Simulation summary

DFT (r2SCAN) run on low-density amorphous InGaZnO4 (4.75 g/cm³), In atom (bonded to 5 O; to 6 O without the defect; 3.15 Å from the defect) at interstitial H (charge -1; as H on metal; nearest metals Zn at 1.7 Å, In at 1.8 Å, Zn at 2.9 Å, In at 3.2 Å and Ga at 3.3 Å) (remark: not checked against measurements; a learned potential made the glass; usually not the lowest form at this charge; without the cell's charged background, about 0.2 eV higher per unit of positive charge; with the core hole its sign may differ) finished: initial-state chemical shift of the In 1s binding energy from its mean in the defect-free film = 0.30 eV, In 1s binding energy shift in the initial-state approximation, relative to the same atom without the defect = 0.02 eV